Computed values

According to HSE, the N-Si pair (NO–SiZr) in m-zirconium dioxide (charge +2, spin 1/2, on the O site with 3 Zr at a mean 2.09 Å, about C1 symmetry, nucleus: Zr with 6 O at 2.05 to 2.28 Å and 1 N at 2.24 Å, 2.24 Å from the atom with the most spin) (remark: the isotropic part is numerically unsure by about 3 MHz; the isotropic part lacks core polarization) has an A(⁹¹Zr) principal value (smallest in magnitude) of 5.63 MHz, an intermediate-magnitude principal value of the ⁹¹Zr hyperfine tensor of 5.93 MHz and a largest-magnitude principal value of the ⁹¹Zr hyperfine tensor of 7.61 MHz.